CrCoCu (Imm2), (110) surface, 10.1 Å film | PBE (remark: doubtful) | vacuum work function 4.9 eV